According to rSCAN, Hf2Ti3N5 [I4/mmm] has a ΔE_f of -1.97 eV atom⁻¹.

At the SevenNet-0 (machine-learned potential) level, YAlO3 [R-3c] shows a ΔE_f of -3.32 eV atom⁻¹. Experimentally, YAlO3 (perovskite, Pnma) has a formation enthalpy of -1813.4 kJ/mol (298 K).